At the GFN1-xTB (tight binding) level, YGa₃N₄ (yttrium gallium nitride) [Pm3̄m] (same cell size and shape as ScGa₃N₄) shows a C11 of -113.1 GPa, a C12 of -438.6 GPa and a C44 of 74.62 GPa. According to MACE-MPA-0 (machine-learned potential), Pt₆TeSe₅ [R32] has a C11 of 142.7 GPa, a C12 of 118.8 GPa, a C13 of 89.14 GPa, a C33 of 221.8 GPa and a C44 of -3.18 GPa. According to DFT-PBE, BiScO3 [P3m1] (remark: doubtful: the cell is unstable against strain in DFT) has a C11 of 147.5 GPa, a C12 of 145.9 GPa, a C13 of 67.42 GPa, a C33 of 95.67 GPa and a C44 of 48.91 GPa. At the PET-OMAD-S (machine-learned potential) level, Sn₂SbAuSe₅ [P3m1] shows a C11 of 54.68 GPa, a C12 of 69.22 GPa, a C13 of 48.64 GPa, a C33 of 73.03 GPa and a C44 of 0.95 GPa. At the DFT-PBE level, InAg₃Li₄S₄ (indium silver lithium sulfide) [P4̄3m] (remark: doubtful: the cell is unstable against strain in DFT) shows a C11 of 64.71 GPa, a C12 of 34.85 GPa and a C44 of -18.67 GPa. According to DFT-PBE, double perovskite Cs₂AgGaBr₆ (remark: doubtful: the cell is unstable against strain in DFT) has a C11 of 3.28 GPa, a C12 of 32.81 GPa and a C44 of 10.02 GPa. At the MACE-MPA-0 (machine-learned potential) level, Zr₂SnTiO₈ (zirconium tin titanium oxide) [I4̄2m] (remark: doubtful: the cell is unstable against strain in DFT) shows a C11 of 372.1 GPa, a C12 of 134.9 GPa, a C13 of 107.3 GPa, a C33 of 240.2 GPa and a C44 of 5.18 GPa. According to PET-MAD-S 1.6 (machine-learned potential), the K-Ga-Hg compound KGaHg₂ [F4̄3m] has a C11 of 28.39 GPa, a C12 of 26.58 GPa and a C44 of -15.86 GPa. At the EAM (force field) level, the Pd-Al compound PdAl₂ [Fm3̄m] shows a C11 of 65.14 GPa, a C12 of 82.07 GPa and a C44 of -43.91 GPa. According to PET-OMat-S (machine-learned potential), HfZr₂VO₈ (hafnium zirconium vanadium oxide) [I4̄2m] has a C11 of 346.3 GPa, a C12 of 167.0 GPa, a C13 of 90.22 GPa, a C33 of 272.9 GPa and a C44 of 15.06 GPa. According to SevenNet-l3i5 (machine-learned potential), CuGaF₄ (copper gallium fluoride) [R3̄m] has a C11 of 105.5 GPa, a C12 of 103.6 GPa, a C13 of 63.45 GPa, a C33 of 114.9 GPa and a C44 of -12.35 GPa. At the SevenNet-l3i5 (machine-learned potential) level, the Co-Cu-In compound CoCuIn [P3m1] shows a C11 of 174.1 GPa, a C12 of 113.5 GPa, a C13 of 75.90 GPa, a C33 of 173.8 GPa and a C44 of 10.69 GPa.